Simulation summary

Calculations on NpY2Li3S6 (C2/m) with r2SCAN meta-GGA yield a largest spin moment within a sphere of 3.59 μB. Calculations on ThCu3Cs2F12 (C2) with r2SCAN+U yield a largest spin moment within a sphere of 0.81 μB. Calculations on gadolinium dicarbide (I4/mmm) with r2SCAN meta-GGA yield a largest spin moment within a sphere of 6.93 μB. With r2SCAN meta-GGA, we obtain for AlWMn2 (P4/mmm) a largest spin moment within a sphere of 2.66 μB and a best other order less best altermagnet of -152 meV per magnetic atom. Calculations on Co7Ca3B2 (R-3m) with r2SCAN meta-GGA yield a largest spin moment within a sphere of 1.92 μB. With r2SCAN meta-GGA, we obtain for CoMn3P2 (Pmc21) a largest spin moment within a sphere of 3.48 μB and a best other order less best altermagnet of -44 meV per magnetic atom. With r2SCAN meta-GGA, we obtain for HfCrCuSe4 (Imma) a largest spin moment within a sphere of 2.95 μB and a best other order less best altermagnet of -35 meV per magnetic atom. Calculations on Ir8MnY3 (R3m) with r2SCAN meta-GGA yield a largest spin moment within a sphere of 4.39 μB.